Computed values

Zr5CuBi3 [P63/mcm], (0001) surface, ending in Zr (out of Zr2Cu) over Zr3Bi3 and, on the other side, ending in ZrCu (out of Zr2Cu) over Zr3Bi3 by DFT (r2SCAN) -> mean surface energy 1.30 J/m², mean tensile surface stress averaged over directions 1.9 N/m
BiSbS₃(103) slab [Pnma, orthorhombic], S (out of BiSbS) termination above Sb, BiS, S and S and, on the other side, S termination above S, S, BiSb (out of BiSbS) and BiSbS by r2SCAN+rVV10 -> mean surface energy 0.27 J/m², empty surface states below conduction bottom 0.30 eV, mean tensile surface stress averaged over directions 0.2 N/m
silica (SiO₂) [I-43m, cubic], (100) facet, half a layer of O termination above O and, on the other side, half a layer of O termination above Si by DFT (r2SCAN) -> mean surface energy 1.82 J/m², filled surface states above valence top 2.72 eV, empty surface states below conduction bottom 1.91 eV, mean tensile surface stress averaged over directions 0.8 N/m [lab value: SiO2 (phase not stated): mean surface energy 0.287 J/m²]
AgCuHgGeTe4 [I-4], (001) surface, ending in half a plane of Te over AgCu and, on the other side, ending in half a plane of Te over HgGe by r2SCAN+rVV10 -> mean surface energy 0.55 J/m², mean tensile surface stress averaged over directions 0.2 N/m
Co7Ga [Fm-3m], (111) surface, ending in 4 Co over Co3Ga and, on the other side, ending in Co3Ga over 4 Co by DFT (r2SCAN) -> mean surface energy 2.11 J/m², mean tensile surface stress averaged over directions 3.4 N/m
Ag₂In₂Se₃S(20-1) slab [C2, monoclinic], Ag termination above S and, on the other side, Se termination above In, Se and In by r2SCAN+rVV10 -> mean surface energy 0.49 J/m², mean tensile surface stress averaged over directions 0.0 N/m
NaAg2 [Fd-3m], (110) surface, ending in Ag over NaAg and, on the other side, ending in NaAg over Ag by DFT (r2SCAN) -> mean surface energy 0.76 J/m², mean tensile surface stress averaged over directions 0.2 N/m
LaNi₄B(10-10) slab [P6/mmm, hexagonal], La₂Ni₂ termination above NiB and, on the other side, NiB termination above 4 Ni by DFT (r2SCAN) -> mean surface energy 1.86 J/m², mean tensile surface stress averaged over directions 2.1 N/m